gaseous PtH(SiHCl2)(CH3)2 by ωB97X-D3(BJ) (remark: a species has a lower, rearranged form) → dipole moment 1.50 D
gaseous Rh(hfac)(cod), name: (1,5-cyclooctadiene)(hexafluoroacetylacetonato)rhodium by ωB97M-V without VV10//ωB97X-D3(BJ) → dipole moment 3.70 D